Calculated properties

According to DD-r2SCAN, the Mo_{i} defect in monoclinic HfO2 (total magnetic moment 0 μB for q = 0 and 1 μB for q = -1, metastable configuration at q = 0) has a mass-weighted displacement ΔQ between the charge states (0/-1) of 5.79 amu^½ Å and a largest displacement of an atom between the charge states (0/-1) of 0.44 Å. According to transition-state theory on rev-vdW-DF2//r2SCAN+rVV10, (cyclopentadienyl)tris(dimethylamido)hafnium adsorbed on a full inhibitor layer of methanesulfonic acid (bound by MeSO3H → CH3SO3* + ½ H2; 5.4 per nm²), less one molecule per cell, on bare copper(111) (supercell area of 1.48 nm²) (remark: not checked against measurements; the reference layer relaxed to a lower form; with estimated vibrations) has a log10 of the rate constant of molecular desorption in s⁻¹ (150 °C) of 11.8. According to hybrid DFT (HSE06), missing oxygen atom in amorphous In-Zn oxide with an In-to-Zn atomic ratio of 2:1 (N = 168 atoms, sample 3, E_F − E_CBM = 0, with respect to ½O2) (remark: a learned potential made the glass; not checked against measurements) has a formation energy at the most stable site (charge 0) of 2.05 eV. At the r2SCAN+rVV10//rev-vdW-DF2 level, cyclo[CCCH2CH2CCCH2CH] adsorbed on Ir(111) (remark: the same calculation in rev-vdW-DF2 missed its lab check) shows a formation energy (against CH4(g) and H2(g)) of 7.71 eV. At the r2SCAN+rVV10 level, the reaction MoCl5 → MoCl4* + Cl* at a full inhibitor layer of methanethiol (bound by MeSH → CH3S* + ½ H2; 7.8 per nm²), less one molecule per cell, on bare molybdenum(110) (supercell area of 1.54 nm²) (remark: not checked against measurements; from a constrained structure, not a true saddle; the inhibitors move aside, over an unknown barrier) shows a transition-state energy (relative to the separated reactants) of -1.84 eV. According to CCSD(T)//ωB97X-D3(BJ), the gas-phase dissociative electron attachment e⁻ + SnMe2F2 → SnMeF2⁻ + CH3 (remark: not checked against measurements) has a thermochemical threshold energy at 0 K of 0.09 eV. According to ωB97X-D3(BJ), gaseous CuI (name: copper monoiodide) has a Cu-I distance of 2.367 Å. According to r2SCAN+rVV10 with PBEsol's Born charges and ε∞, Ce-substituted rutile TiO2 (1 Ce_Ti per 8-f.u. cell) (stress-free, space group Cm, the ideal rutile cell's axes a ≤ b, single domain at 0 K and fixed strain) (remark: this method missed its lab check; functionals disagree on how polar it is; the cell is polar, so this may be a frozen ferroelectric's response; its symmetry isn't settled; undoped rutile TiO2 comes out much too soft) has a permittivity between fields of ±1 MV/cm (along c) of 170, a polarization induced by 1 MV/cm (along c, in the stiffer sense) of 13.11 μC/cm², an energy density stored at 1 MV/cm (along c, in the stiffer sense) of 6.00 J/cm³, a polarization induced by 1 MV/cm (along c, in the softer sense) of 16.83 μC/cm² and an energy density stored at 1 MV/cm (along c, in the softer sense) of 8.15 J/cm³. At the transition-state theory on r2SCAN+rVV10 level, one Cl2 molecule in non-crystalline silicon oxycarbide containing 9 atom % C but no H (simulation cell Si42C10O64) (one amorphous cell, at its Si7O7 ring bottleneck, nearest atom 2.24 Å from the center in the gas-free matrix, minimum penetrant–matrix distance Cl–O 2.63 Å) (remark: not checked against measurements; the glass is a bond-switching model; may hold only below about 10^2 Pa; for the intact gas, which may also react with the glass; uncertain by an order of magnitude or more; a real film may be far more permeable) shows a log10 of the permeability in mol/(m s Pa) (that cell's, dilute gas, 25 °C) of -48.3. At the hybrid DFT (HSE06) level, the S_{O} defect in monoclinic ZrO2 (3-fold Zr-coordinated O site, mean distance 2.09 Å, total magnetic moment 1 μB for q = +5 and 0 μB for q = +4, metastable configuration for q = +4) (remark: it has rearranged away from the named sites; one charge is never the lowest (negative U); an unsure charge correction; such values missed their lab check) shows a relaxation energy (charge +5, from the geometry of charge +4) of 1.08 eV, a Huang Rhys factor (charge +5, from the geometry of charge +4) of 26, an effective phonon energy (charge +5, along the +5/+4 configuration coordinate) of 36 meV, a relaxation energy (charge +4, from the geometry of charge +5) of 1.20 eV, a Huang Rhys factor (charge +4, from the geometry of charge +5) of 27 and an effective phonon energy (charge +4, along the +5/+4 configuration coordinate) of 40 meV. According to PBE0-D3(BJ), the gas-phase reaction InEt3 + H2S → InEt2(SH) + C2H6 has a magnitude of the transition state's imaginary frequency of 983 cm-1, a S-H distance in the transition state (breaking bond) of 1.561 Å, a In-C distance in the transition state (breaking bond) of 2.368 Å, a C-H distance in the transition state (forming bond) of 1.592 Å and a In-S distance in the transition state (forming bond) of 2.750 Å. According to DFT (r2SCAN), an In atom (with a share of the trapped electrons; neighbours O at 2.16, 2.22, 2.23 and 2.26 Å; nearest metal Zn at 2.95 Å; 2.74 Å from the defect) at interstitial H (charge -1; as a hydroxyl; nearest metals In at 2.6 Å, In at 2.7 Å, In at 2.9 Å, Ga at 3.1 Å and In at 3.3 Å) in low-density a-InGaZnO4 (ρ = 5.53 g/cm³) (remark: such values missed their lab check, which had only other elements; a learned potential made the glass; metals trap two of the electrons, and in HSE06 such forms are almost never as stable as charge +1) has a quadrupole coupling C_Q of ¹¹⁵In of 145 MHz and a field-gradient asymmetry η of 0.66. According to ωB97M-V//r2SCAN+rVV10, Sn(NMe2)4 adsorbed on amorphous SiO2 with 4.1 OH per nm² (coverage 0.69 per nm², reacted: SnC8H25N4 (with H from the surface, on O)) (remark: the same calculation in r2SCAN+rVV10 missed its lab check; one small patch, and a learned potential made the glass; the surface is metastable, as it has a lower form; other products may be lower) has a reactive adsorption energy from the gas (negative if exothermic) of -2.04 eV. At the optB88-vdW//rev-vdW-DF2 level, CCHC(O)CHCC* → CCHC(O)CHC* + C* on Rh(211) (remark: not checked against measurements) shows a reaction energy (each species adsorbed separately) of -0.46 eV. At the DD-r2SCAN level, the Cr_{In} defect in cubic In2O3 (6-fold O-coordinated In site, mean distance 2.19 Å, total magnetic moment 1 μB for q = +2 and 2 μB for q = +1) (remark: from an extrapolated curve; such barriers missed their lab check, and real ones can be far lower) shows a Marcus capture barrier (electron capture at charge +2) of 0.49 eV. At the DFT (PBEsol) level, polar orthorhombic (Pca21) ZrO2 with La on 6.25% of the cation sites and compensating vacancies on 1.56% of the O sites ((111) film at +1% biaxial strain, one quasi-random Zr30La2O63 cell, single domain, axis 1 the long one and 3 along the polarization as counted from fluorite) (remark: not checked against measurements) shows an elastic constant C11 of 303 GPa, an elastic constant C22 of 338 GPa, an elastic constant C33 of 339 GPa, an elastic constant C23 of 114 GPa, an elastic constant C13 of 94 GPa and an elastic constant C12 of 117 GPa.